{"formula": "Ag2Rh5", "sg": "I4/mmm", "xc": "PET-MAD-S 1.6 (machine-learned potential)", "K_0 [GPa]": 176}
{"formula": "monoclinic ferrous pyrophosphate", "sg": "C2/m, monoclinic", "xc": "HSE", "theoretical band-gap energy [eV]": 1.17}
{"formula": "tetragonal ordered NbW0.5Mo0.5", "sg": "P4mm, tetragonal", "xc": "TM", "electronic DOS in a window of about ±0.2 eV centered on the Fermi energy [states/eV per atom]": 0.599, "Fermi velocity averaged over the Fermi surface [10⁵ m/s]": 7.211}
{"formula": "tetragonal CaZnN", "sg": "P42/mmc, tetragonal", "xc": "HSE", "theoretical band-gap energy [eV]": 0.00}
{"formula": "tetragonal AgNi2Ga", "sg": "P4/mmm, tetragonal", "case": "on the lattice of PdNi2Ga", "xc": "LAK", "net magnetic moment μ [μB per atom]": 0.00}
{"formula": "hexagonal IrZnGa", "sg": "P-62m, hexagonal", "xc": "LAK", "theoretical band-gap energy [eV]": 0.00}
{"formula": "hexagonal YNiP", "sg": "P63/mmc, hexagonal", "xc": "HSE", "electronic DOS in a window of about ±0.2 eV centered on the Fermi energy [states/eV per atom]": 0.310}
{"formula": "Sc2Co3Ga", "sg": "R-3m", "case": "-1% uniaxial strain along [1-100]", "xc": "PET-OMat-S (machine-learned potential)", "average volume per atom [A^3/atom]": 14.2}
{"formula": "hexagonal TaRh3", "sg": "P63/mmc, hexagonal", "case": "on the lattice of WRh3", "xc": "r2SCAN+rVV10", "electronic DOS in a window of about ±0.2 eV centered on the Fermi energy [states/eV per atom]": 0.619}
{"formula": "rhombohedral CaNi4O8", "sg": "R-3m, rhombohedral", "case": "+1.5% biaxial strain in the (0001) plane, other dimensions held", "xc": "SevenNet-l3i5 (machine-learned potential)", "ΔE vs. the undeformed cell [meV/atom]": 3.880, "half-trace of the in-plane stress tensor (compression negative) [GPa]": 3.325}
{"formula": "rhombohedral Pb2LaTaO6", "sg": "R-3, rhombohedral", "xc": "r2SCAN+rVV10", "electron effective mass [m₀]": 0.48}
{"formula": "trigonal SrInO6I", "sg": "P312, trigonal", "xc": "r²SCAN", "remark": "without LO-TO splitting", "highest optical phonon frequency at Γ [cm⁻¹]": 699}
{"formula": "tetragonal B3N2P", "sg": "I-4m2, tetragonal", "case": "-1.6% uniaxial strain along [110]", "xc": "GAM", "average volume per atom [A^3/atom]": 7.6}
{"formula": "tetragonal ordered Mg0.5Zn0.5RhN", "sg": "P4/mmm, tetragonal", "xc": "WC", "remark": "without LO-TO splitting", "highest optical phonon frequency at Γ [cm⁻¹]": 737}
{"formula": "tetragonal SmBi2O4Cl", "sg": "P4/mmm, tetragonal", "xc": "PET-OMat-S (machine-learned potential)", "lowest Γ-point phonon frequency excluding acoustic modes (imaginary reported as negative) [cm⁻¹]": 53.08}
{"formula": "Al3GaP2As2", "sg": "Amm2", "case": "-1.6% uniaxial strain along [100]", "xc": "r²SCAN", "static dielectric constant κ": 10.4}
{"formula": "cubic CsKGeCl6", "sg": "F-43m, cubic", "xc": "GGA-PBEsol", "remark": "without LO-TO splitting", "highest optical phonon frequency at Γ [cm⁻¹]": 305}
{"formula": "tetragonal Ag5Cu", "sg": "P4/mmm, tetragonal", "xc": "r²SCAN", "lattice parameter a [angstrom]": 2.865, "c-axis length [angstrom]": 11.92, "crystallographic density D_x [g/cm³]": 10.23, "mean nearest-neighbor separation [angstrom]": 2.776}
{"formula": "rhombohedral LuInSe2", "sg": "R3m, rhombohedral", "case": "+1% biaxial strain in the (0001) plane, other dimensions held", "xc": "GGA-PBEsol", "remark": "without LO-TO splitting", "highest optical phonon frequency at Γ [cm⁻¹]": 162}
{"formula": "hP12-tungsten diboride", "xc": "GGA-PBEsol", "remark": "without LO-TO splitting", "highest optical phonon frequency at Γ [cm⁻¹]": 918}
{"formula": "tetragonal ordered Sr0.8Ba0.2S", "sg": "I4/mmm, tetragonal", "xc": "MACE-MPA-0 (machine-learned potential)", "formation energy from the elements [eV/atom]": -2.12}
{"formula": "trigonal HfMo3S6Te2", "sg": "P3m1, trigonal", "xc": "r2SCAN+D3(BJ)", "electronic DOS in a window of about ±0.4 eV centered on the Fermi energy [states/eV per atom]": 0.176}
{"formula": "cubic Ni2AuSn", "sg": "Fm-3m, cubic", "xc": "r²SCAN", "formation energy from the elements [eV/atom]": -0.06}
{"formula": "hexagonal NaSrP", "sg": "P-62m, hexagonal", "case": "on the lattice of NaBaP", "xc": "LDA", "electron effective mass [m₀]": 0.13}
{"formula": "KLiO", "sg": "Cmce", "case": "+2.25% shear strain between [100] and [010]", "xc": "r2SCAN+D3(BJ)", "ΔE vs. the undeformed cell [meV/atom]": 0.176, "stress in shear [GPa]": 0.164}
{"formula": "cubic Ir7Rh", "sg": "Fm-3m, cubic", "xc": "MS2", "electronic DOS in a window of about ±0.2 eV centered on the Fermi energy [states/eV per atom]": 0.920}
{"formula": "monoclinic Ba2LaNbO6", "sg": "C2/m, monoclinic", "xc": "GGA-PBEsol", "lowest Γ-point phonon frequency excluding acoustic modes (imaginary reported as negative) [cm⁻¹]": 64.23}
{"formula": "tetragonal Zr2Sn", "sg": "I4/mcm, tetragonal", "xc": "MACE-MPA-0 (machine-learned potential)", "Hill shear modulus [GPa]": 52.37, "VRH-averaged elastic modulus E [GPa]": 134.0, "elastic stiffness c11 [GPa]": 165.5, "elastic stiffness c12 [GPa]": 85.23, "elastic stiffness c13 [GPa]": 65.32, "elastic stiffness c33 [GPa]": 150.8}
{"formula": "ZnSiPSb", "sg": "Cc", "case": "+0.75% biaxial strain in the (001) plane", "xc": "r²SCAN", "remark": "without LO-TO splitting", "highest optical phonon frequency at Γ [cm⁻¹]": 454}
{"formula": "MnAu5", "sg": "P-62m", "case": "at 9 GPa", "xc": "MACE-MPA-0 (machine-learned potential)", "lowest Γ-point phonon frequency excluding acoustic modes (imaginary reported as negative) [cm⁻¹]": 54.78}
{"formula": "monoclinic Au2GeSe3", "sg": "Cc, monoclinic", "xc": "HISS", "theoretical direct gap E_g,dir [eV]": 2.022, "m_h* (harmonic average over directions) [m₀]": 0.731}
{"formula": "orthorhombic TaPt", "sg": "Cmcm, orthorhombic", "case": "+3% biaxial strain in the (010) plane", "xc": "HSE", "lowest Γ-point phonon frequency excluding acoustic modes (imaginary reported as negative) [cm⁻¹]": 82.42}